Ba$_{2}$FeP$_{2}$ (space group Ibam, #72) by r²SCAN+rVV10 → ΔE$_{f}$ -0.97 eV atom⁻¹
BaIr (space group P4/mmm) by DFT-r2SCAN → ΔE$_{f}$ 0.37 eV atom⁻¹
KIrF$_{6}$ (space group P4$_{2}$/m, #84) by DFT-r2SCAN → ΔE$_{f}$ -2.13 eV atom⁻¹
Ra$_{2}$CoPoO$_{6}$ (space group Fm$\bar{3}$m, #225) by r²SCAN+U → ΔE$_{f}$ -1.92 eV atom⁻¹
RbBaInThTe$_{5}$ (space group Cmc2$_{1}$, #36) by r²SCAN+rVV10 → ΔE$_{f}$ -1.32 eV atom⁻¹
Lu$_{2}$O$_{3}$ (space group R$\bar{3}$c, #167) by DFT-HSE06 → ΔE$_{f}$ -3.63 eV atom⁻¹; vs experiment: Lu2O3 (Ia-3): formation enthalpy -1878.2 kJ/mol (298.15 K)
Yb$_{2}$Ni$_{12}$P$_{7}$ (space group P$\bar{6}$, #174) by DFT-r2SCAN → ΔE$_{f}$ -0.78 eV atom⁻¹
Al₂LuO₆Y (space group P2₁/m) by DFT-r2SCAN → ΔE$_{f}$ -3.62 eV atom⁻¹
CeAlSi (space group I4$_{1}$md, #109) by DFT-PBE → ΔE$_{f}$ -0.58 eV atom⁻¹
NiSn(BO$_{3}$)$_{2}$ (space group R$\bar{3}$, #148) by DFT-r2SCAN → ΔE$_{f}$ -2.11 eV atom⁻¹
Cs2TcBr4Cl (space group P4/mmm) by r²SCAN+rVV10 → ΔE$_{f}$ -1.39 eV atom⁻¹
K$_{4}$NiP$_{2}$ (space group R$\bar{3}$m, #166) by r²SCAN+rVV10 → ΔE$_{f}$ -0.39 eV atom⁻¹
CaGeSe$_{2}$ (space group Pm, #6) by r²SCAN+rVV10 → ΔE$_{f}$ -1.25 eV atom⁻¹
Sr$_{2}$PI (space group P6$_{3}$/mmc, #194) by HSEsol → ΔE$_{f}$ -1.59 eV atom⁻¹
In$_{2}$AlF$_{5}$ (space group P4/mmm, #123) by DFT-r2SCAN → ΔE$_{f}$ -2.78 eV atom⁻¹
LiI (space group Im$\bar{3}$, #204) by DFT-HSE06 → ΔE$_{f}$ -1.23 eV atom⁻¹; vs experiment: LiI (Fm-3m): formation enthalpy -270.08 kJ/mol, or -1.3996 eV/atom (single crystal, 298.15 K, solution calorimetry)